{"formula": "manganese atom replacing aluminum at the Σ3 [11̄0](111) symmetric tilt grain boundary in NiAl of CsCl type", "case": "one solute atom per 0.57 nm²", "xc": "RPBE", "remark": "not checked against measurements", "solute segregation energy to the energetically preferred site from a substitutional site in bulk NiAl (negative if bound) [eV]": -0.06}